ordered Mg₀.₅Cd₀.₂₅Zn₀.₂₅O (space group I4̄2m); PBEsol; formation energy: -1.93 eV per atom
Hf3ZrC2N2 (space group P-6m2); PBEsol; formation energy: -1.32 eV per atom
RbIrS₂ (space group R3̄m); SOGGA; formation energy: -0.72 eV per atom
CoNiZnGe (space group I4̄m2); r2SCAN; formation energy: -0.10 eV per atom
Ge₃S₃Se₂Te (space group P3m1); HSE06 (remark: doubtful: it includes the strain energy of another functional's geometry); formation energy: -0.05 eV per atom
ordered Sn₀.₂₅Ge₀.₂₅Si₀.₅O₂ (space group Immm); PBEsol; formation energy: -2.20 eV per atom
Mo₂Sn₃Pb (space group Fmm2); rSCAN (remark: doubtful: it includes the strain energy of another functional's geometry); formation energy: 0.14 eV per atom
Ag₂CdGeSeTe₃ (space group Cm); MACE-MPA-0 (machine-learned potential); formation energy: -0.24 eV per atom